{"compound": "amorphous SiO2 with 4.1 OH per nm²", "system": "reaction O-H* + MoO2Cl2 → O-MoO2Cl* + HCl at a full inhibitor layer of butyltrihydroxysilane (bound by Si(nBu)(OH)3 + H* → SiC4H11O2* + H2O; 2.8 per nm²), 1.45 nm² cell, gas at 10 Pa", "method": "transition-state theory on r²SCAN+rVV10", "remark": "not checked against measurements; an unconfirmed saddle; one patch of a glass that a learned potential made; the slab has a lower form; with estimated vibrations", "log10(ν / s⁻¹) of the reaction out of the adsorbed state at 400 °C": 13.2, "log10 of the rate constant from the adsorbed state in s⁻¹ at 400 °C": 3.4}